We ran ωB97X-D3(BJ) on the transition state of the gas-phase oxidative addition Pt(CH3)2 + CH3CH2I → Pt(C2H5)(CH3)2I (singlet path) and found that its C-I distance (breaking bond) is 2.53 Å, its C-I Mayer bond order (breaking bond) is 0.54, its Pt-C distance (forming bond) is 2.05 Å, its Pt-C Mayer bond order (forming bond) is 0.63, its Pt-I distance (forming bond) is 2.66 Å and its Pt-I Mayer bond order (forming bond) is 0.56. We ran ωB97X-D3(BJ) on Rh(CH2CHCH2)(CO) + CH3CH2I → Rh(CH2CHCH2)(C2H5)I(CO) (gas phase, oxidative addition) and found that its C-I distance (broken bond, in the product) is 3.43 Å, its C-I Mayer bond order (broken bond, in the product) is 0.02, its Rh-C distance (new bond in the product) is 2.04 Å, its Rh-C Mayer bond order (new bond in the product) is 1.03, its Rh-I distance (new bond in the product) is 2.61 Å and its Rh-I Mayer bond order (new bond in the product) is 0.89.